Computed values

Crystal, Space group, System, Functional, Calculated Eg [eV], lab value
TlCl, Cmcm, -, HSE06@PBE, 2.9, "TlCl (CsCl structure, Pm-3m): band gap 3.25 eV (4.2 K, indirect, X6+ to R6-)"
scheelite-type NaLaW2O8, I-4, -, r2SCAN meta-GGA, 4.5, "NaLaW2O8 (I41/a): optical gap 4.07 eV (powder, UV absorption spectroscopy)"
AgSn3, Pm-3m, -, r2SCAN meta-GGA, 0.0, -
ordered In0.75Ga0.25Se, Pm, -1.2% uniaxial deformation along [100], r²SCAN+D4, 0.8, -